Calculations on Hf2NbIrO8 (space group Cmm2) with r2SCAN+rVV10 yield a calculated energy gap of 0.82 eV.
With DFT-PBEsol, we obtain for ordered KNaS0.5Se0.5 (space group P4mm, No. 99) a calculated energy gap of 2.19 eV.
Calculations on Sr2AuBiO6 (space group C2/m, No. 12) ((010)-plane biaxial strain: +1.6%) with TASK yield a calculated energy gap of 2.00 eV.
Calculations on HgZn2CdSSe3 (space group Cm) (-0.75% biaxial strain in the (001) plane) with BEEF-vdW yield a calculated energy gap of 0.28 eV.
With rev-vdW-DF2, we obtain for CaPd2PSi (space group I4mm) a calculated energy gap of 0.00 eV.
With DFT-HSE06, we obtain for Ti2Rh (space group I4/mmm) (-1% biaxial strain in the (100) plane) a calculated energy gap of 0.00 eV. Measurements on unstrained Ti2Rh (phase not stated) find a band gap of 0 eV (a metal, no gap).
Calculations on NaAlAsH (space group P6_3mc, No. 186) ([11-20] axis strained uniaxially by +1%) with DD-PBE0 yield a calculated energy gap of 2.92 eV.
With DFT-r2SCAN, we obtain for Nb2CrCu (space group Fm-3m, No. 225) a calculated energy gap of 0.00 eV.
With DFT-HSE06, we obtain for NbPt3 (space group Fmmm) a calculated energy gap of 0.00 eV.
Calculations on BaSr2Ti3O9 (space group P4/mmm, No. 123) (in the BaSr2Hf3O9 lattice) with PBE0-1/3 yield a calculated energy gap of 4.32 eV.
With DFT-PBEsol, we obtain for La3RhZn2 (space group P4/mmm) a calculated energy gap of 0.00 eV.
With DFT (LDA), we obtain for ordered CaAuAs0.5P0.5 (space group P3m1, No. 156) (strained +1.8% in shear between [0001] and [11-20]) a calculated energy gap of 0.00 eV.